Calculated properties

## ScNbO4 (space group Cmc21), +0.8% biaxial strain in the (001) plane
PBEsol results
softest optical mode frequency at q = 0 (negative if unstable): -36.95 1/cm

## K2MgSiS4 (space group I-42m)
r²SCAN results
enthalpy of formation: -1.38 eV/atom

## ordered In0.6Al0.4N (space group I-4m2)
r²SCAN results
enthalpy of formation: -0.63 eV/atom

## Lu4CS3 (space group I4/mmm)
r²SCAN results
V/N: 18.4 Å³/atom

## ZrSn2S2Se4 (space group P3m1)
rVV10 results
enthalpy of formation: -0.70 eV/atom

## stannite-type Cu2CdSiTe4, +1.5% equibiaxial strain in (001)
HSE06 results
computed electronic band gap: 1.16 eV

## ordered SrMgSi0.5Ge0.5 (space group P4mm), -0.75% strain applied along the [110] axis
optB88-vdW results
V/N: 26.3 Å³/atom

## Hf3S3Se2Te (space group P3m1), +1.5% equibiaxial strain in (0001)
r2SCAN+D3(BJ) results
near-Fermi-level density of states (DOS, window half-width ≈ 0.2 eV): 0.122 states/eV per atom
energy difference ΔE with respect to the unstrained lattice: 4.987 meV per atom
average in-plane stress (tensile positive): 2.087 GPa

## hexagonal YSi2
SCAN+rVV10 results
computed electronic band gap: 0.00 eV
experimental value: YSi2 (phase not stated): band gap = 0 eV (metallic, no gap)

## Zn7S5Te2 (space group R3m)
r²SCAN results
computed electronic band gap: 0.70 eV

## LaPdCuZn intermetallic (space group R3m), -1.2% equibiaxial strain in (11-20)
PET-OMat-S (machine-learned potential) results
remark: without LO-TO splitting
highest optical phonon frequency at Γ: 199 1/cm

## ordered Mg0.2Hg0.8Se0.6Te0.4 (space group R3m)
PBEsol results
K0: 45 GPa

## BaSbAsBi (space group Cm)
vdW-DF-cx results
remark: doubtful: it includes the strain energy of another functional's geometry
enthalpy of formation: -0.50 eV/atom

## BeSiBi2 (space group I-42d)
r²SCAN results
electron band mass: 0.15 m_e

## Li2HOCl (space group P4mm)
optB88-vdW results
softest optical mode frequency at q = 0 (negative if unstable): 146.7 1/cm

## gold tin antimonide Au2SnSb (space group R-3m), +1.5% equibiaxial strain in (11-20)
HSE12s results
computed electronic band gap: 0.00 eV

## Pb7S5SeTe (space group R3m)
PBEsol results
Voigt–Reuss–Hill shear modulus: 31.38 GPa
Young's modulus E in the Hill approximation: 79.45 GPa
C11: 96.67 GPa
C12: 29.70 GPa
C13: 43.95 GPa

## ordered Hf0.5Zr0.5SeTe (space group P-3m1)
r2SCAN+rVV10 results
V/N: 28.0 Å³/atom

## SrPtGe3 (space group I4mm)
vdW-DF3-opt2 results
V/N: 20.6 Å³/atom

## TiTa3 intermetallic (space group Cmcm)
PBEsol results
V/N: 17.3 Å³/atom

## iron gallium silicide FeGa2Si (space group P6_3/mmc), -2.4% equibiaxial strain in (0001)
HISS results
V/N: 12.5 Å³/atom

## ScSbTi4O11 (space group Cm)
HSE06 results
computed electronic band gap: 2.92 eV

## pseudocubic Si3P4 (space group P-43m)
HSE06 results
computed min. direct gap: 1.123 eV

## RbBaCO3F (space group P-6m2)
LDA results
remark: doubtful
harmonic average of the effective mass of holes over crystal directions: 7.074 m_e